Computed values

r2SCAN meta-GGA run on nickel monoaluminide (NiAl) (Pm-3m), Mo_Al (remark: not checked against measurements) finished: formation energy relative to that of Mo's most stable site (extreme Ni-rich limit, where a native defect costs no energy) = 0.00 eV, formation energy relative to that of Mo's most stable site (extreme Al-rich limit, where a native defect costs no energy) = 1.25 eV, formation energy relative to that of Mo's most stable site (chemical potentials midway between their two extremes) = 0.23 eV
HSE06 on r²SCAN geometries run on amorphous InGaZnO4 with a low mass density of 5.53 g cm⁻³, O atom (bonded to 1 In and 2 Ga at 1.85 to 2.19 Å), pristine structure from quench run 1 (remark: such values missed their lab check; a learned potential made the glass) finished: quadrupole coupling C_Q of ¹⁷O = 7.10 MHz
r²SCAN+rVV10 run on H-terminated 4H-SiC(0001) with bilayer steps, band of the bend of CH bonded to three Si (4 modes per cell) at the reacting site before the step H* + H* → H2(g) (at two neighbouring atoms of a step's edge (C-H and C-H); with very narrow terraces), cell area 2.6 nm² (remark: not checked against measurements) finished: infrared intensity (per cell, field normal to the surface) = 26 km/mol
r²SCAN-D4//ωB97X-D3(BJ) run on gas-phase dissociation AlCl2(NEt2) → AlCl2 + NEt2 (remark: not checked against measurements) finished: bond dissociation energy at 0 K = 3.64 eV
PBE0-D3(BJ)//ωB97X-D3(BJ) run on the gas-phase dissociation CClI → CI + Cl (remark: not checked against measurements) finished: bond dissociation energy at 0 K = 3.45 eV
DD-RSH-CAM run on indium monoantimonide (InSb), Na_i (remark: a lower state may be missing; this method missed its lab check) finished: highest stable charge = 1 e, lowest stable charge = 0.00 e
RPBE run on substitutional Cl on Si sites at the MoSi2(110)/TiN(111) interface (tetragonal MoSi2, N-terminated TiN), areal solute density 1/0.71 nm⁻², commensurate 4:9 surface cells, θ = 0.1°, ε(TiN) = 0.9%, 0.6% (remark: not checked against measurements; an idealized interface, with no sites tried inside the TiN) finished: segregation energy from a substitutional site in bulk MoSi2 (negative if bound) (most stable site) = -2.77 eV
PBE0-D3(BJ)//ωB97X-D3(BJ) run on gas-phase dissociation Nb(OEt)5 → Nb(OEt)4 + OEt (remark: not checked against measurements; a structure keeps a stray imaginary mode) finished: bond dissociation energy at 0 K = 3.66 eV
GGA-PBEsol run on BaGa2H2 (P-3m1), crystal structure from r2SCAN finished: product ρλ of resistivity and mean free path (constant mean free path, along a) = 108 ×10⁻¹⁶ Ω m², product ρλ of resistivity and mean free path (constant mean free path, along c) = 142 ×10⁻¹⁶ Ω m², product ρλ of resistivity and mean free path (constant mean free path, from the conductivity's mean over directions) = 117 ×10⁻¹⁶ Ω m²
PBE0-D3(BJ) run on gaseous Ni(iPr-dad)2, iPr-dad: 1,4-diisopropyl-1,4-diazabutadiene finished: energy of the broken-symmetry triplet relative to the broken-symmetry singlet = 22.8 kJ/mol
RPBE on r²SCAN+rVV10 geometries run on single In atom on freestanding GaS monolayer with one S vacancy in the top S layer (remark: the same calculation in r2SCAN+rVV10 missed its lab check) finished: binding energy (at its deepest site, against the free atom, positive if bound) = 1.21 eV, energy relative to the free atom (at the transition state for passing through) = 1.54 eV, energy relative to an adatom on the pristine sheet (at its deepest site) = -0.80 eV, energy relative to an adatom on the pristine sheet (at the transition state for passing through) = 1.95 eV
r²SCAN+rVV10 run on monoclinic (P21/c) HfO2 with Mg on 3.12% of the cation sites and compensating vacancies on 1.56% of the O sites, clamped to the polar phase's (001) plane at +2% biaxial strain, in its own lowest orientation, one quasi-random Hf31MgO63 cell (remark: not checked against measurements) finished: shortest edge of the pseudocubic cell = 5.116 Å, middle edge of the pseudocubic cell = 5.116 Å, longest edge of the pseudocubic cell = 5.327 Å
rev-vdW-DF2 run on SiBr2I adspecies on the Si termination of NbSi2(10-12) finished: shortest bond from adsorbate Si to surface Nb = 2.57 Å, shortest bond from adsorbate I to surface Si = 3.04 Å, shortest bond from adsorbate I to surface Nb = 3.10 Å, longest Br-Si bond length within the adsorbate = 2.29 Å, Si-I bond length within the adsorbate = 2.73 Å
ωB97M-V//ωB97X-D3(BJ) run on electron-impact ion-pair formation from gas-phase Au(NH3) giving NH3⁺ + Au⁻ (remark: not checked against measurements) finished: thermochemical threshold energy at 0 K = 8.71 eV
CCSD(T)//ωB97X-D3(BJ) run on gas-phase ion-pair formation e⁻ + MoO2Cl(OMe) → MoOCl(OMe)⁺ + O⁻ + e⁻ (remark: not checked against measurements; some of this molecule's thresholds have a large triples correction) finished: thermochemical threshold energy at 0 K = 13.17 eV
rev-vdW-DF2 run on NH2NH on Ni(111) finished: net Bader charge on the adsorbate = -0.29 e, work function change on adsorption (one adsorbate per 0.85 nm²) = -1.21 eV, highest harmonic wavenumber of the adsorbate = 3368 cm-1
r²SCAN on r²SCAN+rVV10 geometries run on dried amorphous SiO2 substrate with exposed, strained silicon sites and 1.4 × 10¹⁴ free OH groups per cm², reacted acetone (inserted into a surface Si-O bond), 0.69 nm⁻² coverage (remark: one small patch, and a learned potential made the glass; the surface is metastable, as it has a lower form; other products may be lower) finished: shift of the vacuum level by the adsorbate (relative to the adsorbate-free surface) = -0.35 eV
harmonic transition-state theory on r²SCAN+rVV10//rev-vdW-DF2 run on H-transfer step from adsorbed CH3C(O)2CHC(CH3)O to the Ru(10-11) surface, CH3C(O)2CHC(CH3)O* → CH3C(O)2CHC(CH2)O* + H* (remark: the same calculation in rev-vdW-DF2 missed its lab check on barriers) finished: log10 of the forward rate constant in s⁻¹ (200 °C) = 11.3, log10 of the forward rate constant in s⁻¹ (300 °C) = 11.6, log10 of the forward rate constant in s⁻¹ (400 °C) = 11.9, log10 of the backward rate constant in s⁻¹ (300 °C, per site at unit coverages) = 5.6
B2GP-PLYP-D3(BJ)//ωB97X-D3(BJ) run on gaseous RuF(CO), name: carbonylfluororuthenium (remark: not checked against measurements) finished: vertical electron affinity = 2.20 eV, adiabatic electron affinity = 2.47 eV, anion vertical detachment energy = 2.66 eV
RPBE on r²SCAN geometries run on Ir (Fm-3m), Ga on Ir's site at the coherent twin boundary on (111) (remark: not checked against measurements) finished: segregation energy (on the site nearest the fault plane, negative if bound) = -0.128 eV
TASK on r²SCAN geometries run on InGaZnO4 (R3m) containing 1.4×10²¹ cm⁻³ of W_Zn defects (11.1% of Zn sites), non-SOC calculation, crystal with distinct Ga and Zn layers, ordered array of charge-neutral dopants, local symmetry Cs, undoped lattice constants from r2SCAN (remark: not checked against measurements) finished: mean energy of the minority-spin W d level in the conduction band (above the valence band edge) = 5.62 eV, bottom of the minority-spin W d level in the conduction band (above the valence band edge) = 5.08 eV, top of the minority-spin W d level in the conduction band (above the valence band edge) = 6.13 eV, filling of the minority-spin W d level in the conduction band = 0.0 %, share on W of the minority-spin W d level in the conduction band = 59 %
ωB97M-V//ωB97X-D3(BJ) run on gas-phase dissociation SbCl2(NMe2)⁺ → SbCl2 + NMe2⁺ (remark: not checked against measurements; a ground state's spin is unsure; the ion is taken intact, though it has a lower isomer) finished: dissociation energy at 0 K = 3.06 eV
r2SCAN meta-GGA run on nitrogen vacancy in an O-rich TaN(001)/a-Al2O3/TaN(001) stack (4.8 additional O per nm²), at interface 1 in the electrode's terminating plane, bound to 5 Ta, defect density 8.0×10¹³ per cm² (remark: one site in one model; includes a wider rearrangement of the stack; only its sign was checked against measurements) finished: shift of the electron barrier (positive if the effective work function rises) = 0.17 eV
harmonic transition-state theory on RPBE//rev-vdW-DF2 run on Si2H6(a) + F(a) → SiH3SiH2(a) + HF(a) on C54 TiSi2(111) (Si-terminated) finished: log10 of the forward rate constant in s⁻¹ (200 °C, per site at unit coverages) = -4.9, log10 of the forward rate constant in s⁻¹ (300 °C, per site at unit coverages) = -1.8, log10 of the forward rate constant in s⁻¹ (400 °C, per site at unit coverages) = 0.4, log10 of the backward rate constant in s⁻¹ (300 °C, per site at unit coverages) = 3.9